Compound  System  Theory  Remark  Result
low-density a-InGaZnO₄ (ρ = 5.24 g/cm³)  Ga atom (bonded to 4 O at 1.83 to 1.86 Å), quenched sample no. 7, free of defects  LAK on r²SCAN geometries  such values missed their lab check; a learned potential made the glass  ⁷¹Ga quadrupolar coupling constant C_Q 12.7 MHz
a-InGaZnO (In:Ga:Zn = 1:3:2)  Ga atom (bonded to 4 O; 2.85 Å from the defect) at an O vacancy (charge +2; the missing O was bonded to 3 Ga; nearest metals Ga at 2.3 Å, Ga at 2.6 Å, Ga at 2.8 Å, Ga at 2.8 Å and Zn at 2.9 Å)  DFT (r2SCAN)  such values missed their lab check; a learned potential made the glass  ⁷¹Ga quadrupolar coupling constant C_Q -17.8 MHz; asymmetry ηQ of the quadrupole coupling tensor 0.82